DFT results

HSE06 on r2SCAN geometries run on low-density non-crystalline InGaZnO4 (mass density 5.24 g/cm³), O atom (bonded to 4 In at 2.16 to 2.28 Å), quenched, defect-free, sample ID 8 (remark: such values missed their lab check; a learned potential made the glass) finished: nuclear quadrupole coupling constant C_Q of ¹⁷O = 1.73 MHz
r2SCAN run on a-InGaZnO (In:Ga:Zn = 1:1:4), O atom (bonded to 1 In, 1 Ga and 1 Zn; 2.60 Å from the defect) at an O vacancy (charge 0; the missing O was bonded to 1 In, 1 Ga and 1 Zn; nearest metals Ga at 1.4 Å, In at 1.8 Å, Zn at 2.5 Å, In at 3.5 Å and In at 3.5 Å) (remark: such values missed their lab check; a learned potential made the glass) finished: nuclear quadrupole coupling constant C_Q of ¹⁷O = 4.19 MHz, EFG asymmetry parameter η = 0.56
LAK on r2SCAN geometries run on amorphous Ga2O3, O atom (bonded to 3 Ga; 3.37 Å from the defect) at an O vacancy holding one H (charge +1; as H on metal; the missing O was bonded to 3 Ga; nearest metals Ga at 1.8 Å, Ga at 2.0 Å, Ga at 2.3 Å, Ga at 3.1 Å and Ga at 3.2 Å) (remark: such values missed their lab check; a learned potential made the glass) finished: nuclear quadrupole coupling constant C_Q of ¹⁷O = 5.87 MHz